Calculated properties

HSE06 hybrid DFT gives Na2Li2SnO4 in C2/m a calculated band gap of 3.85 eV.
r2SCAN0 predicts that BeHF in I212121, No. 24 has a calculated band gap of 8.90 eV.
MS2 predicts that NaLaSe2 in R-3m has a calculated band gap of 2.38 eV.
mBJ predicts that smithsonite (zinc(II) carbonate) (-2% biaxial strain in the (11-20) plane) has a calculated band gap of 6.06 eV.
HSE06 hybrid DFT predicts that GaAlPBi in Pmm2, No. 25 (on the lattice of GaAlPSb) has a calculated band gap of 0.49 eV.
rSCAN predicts that P2Se in P21/m (+1.5% biaxial strain in the (001) plane) has a calculated band gap of 0.27 eV.
PBEsol+D3(BJ) predicts that SiSe2 (silicon(IV) selenide) in Ibam, No. 72 (on the lattice of SiS2) (remark: doubtful: it relaxed to a cell whose proportions differ from the given one's by over 8%) has a calculated band gap of 0.85 eV. In experiments on unstrained SiSe2 (phase not stated), the band gap is 2.4 eV.
HSE06 hybrid DFT predicts that Al2Ga2BP5 in R3m, No. 160 (+1.5% biaxial strain in the (10-10) plane, other dimensions held) has a calculated band gap of 1.54 eV.
CAM-B3LYP predicts that BSe in P-3m1 has a calculated band gap of 5.87 eV.
HSE06 hybrid DFT predicts that B3NP2 in Imm2, No. 44 (+3% uniaxial strain along [010]) has a calculated band gap of 1.43 eV.
AM05 predicts that LiLa2RuO6 in P21/c (remark: not the ground state) has a calculated band gap of 0.17 eV.
HSE06+D3(BJ) predicts that Ga4Te5Se in Cm, No. 8 has a calculated band gap of 0.84 eV.